{"compound": "Ca6BiS2ClF10", "space_group": "I4mm", "method": "r²SCAN+rVV10", "magnetic moment [Bohr magnetons per atom]": 0.00}
{"compound": "InAlP2", "space_group": "I212121, orthorhombic", "method": "DFT-r2SCAN", "magnetic moment [Bohr magnetons per atom]": 0.00}
{"compound": "NaSr2MgRe2O9", "space_group": "P4/mmm, tetragonal", "method": "DFT-r2SCAN", "magnetic moment [Bohr magnetons per atom]": 0.00}
{"compound": "Pt3Zn2Ga", "space_group": "P4/mmm, tetragonal", "method": "optB86b-vdW", "magnetic moment [Bohr magnetons per atom]": 0.00}
{"compound": "NaPdAl4As2", "space_group": "R-3m, rhombohedral", "method": "DFT-PBEsol", "magnetic moment [Bohr magnetons per atom]": 0.00}
{"compound": "Ta2Te3", "space_group": "C2/m, monoclinic", "method": "rev-vdW-DF2", "magnetic moment [Bohr magnetons per atom]": 0.00}
{"compound": "YMg5Pd", "space_group": "Cmcm", "method": "DFT-r2SCAN", "magnetic moment [Bohr magnetons per atom]": 0.00}
{"compound": "Ga2Al5P5S3", "space_group": "Cmc21, orthorhombic", "method": "r²SCANh", "magnetic moment [Bohr magnetons per atom]": 0.00}